Computed values

zinc selenide ZnSe by GLLB-SC => computed band gap 2.36 eV; vs experimental value: band gap = 2.7 eV (bulk)